Computed values

Task: estimate the r²SCAN+rVV10 result for a single Co adatom on Mo(110) with Pt in a quarter of its top layer (remark: functionals disagree on its spin; the added element's arrangement is assumed).
Answer: energy change on swapping places with a surface atom -0.392 eV

Task: estimate the r²SCAN+rVV10 result for a single Cu adatom on Nb(100).
Answer: energy change on swapping places with a surface atom 0.693 eV

Task: estimate the r²SCAN+rVV10 result for a single Ti adatom on Cu(110) under 1.5% of biaxial tension (remark: the adatom is metastable, as it's lower once it enters or rearranges the surface).
Answer: energy change on swapping places with a surface atom -0.275 eV

Task: estimate the RPBE result for a single Zn adatom on Fe(100).
Answer: energy change on swapping places with a surface atom 0.139 eV